Simulation summary

With HSE, we obtain for Hg substituting for Na in NaInGe (F-43m) (1 in 8) a N(E) within ~0.4 eV of EF of 0.123 states/eV per atom.